First-principles data

α-cristobalite SiO2(101) with 4.9 single silanols per nm², reaction Sn-O-H* + Sn(NMe2)4 → Sn-O-Sn(NMe2)3* + HNMe2 (next cycle's ligand exchange; following O-H* + SnCl4 → O-SnCl3* + HCl and then O-SnCl3* + H2O → O-SnCl2(OH)* + HCl and then O-SnCl2(OH)* + H2O → O-SnCl(OH)2* + HCl and then O-SnCl(OH)2* + H2O → O-Sn(OH)3* + HCl; the grafted Sn is bonded to one O and one OH of the surface), 1.63 nm² cell by r2SCAN+rVV10 (remark: the starting surface has a lower form) → highest occupied orbital energy E_HOMO of the unreacted slab (vacuum level at zero) -7.86 eV, slab LUMO energy relative to vacuum before the reaction step -2.91 eV, change in outward dipole moment per cell from the initial surface to the transition state 0.46 e Å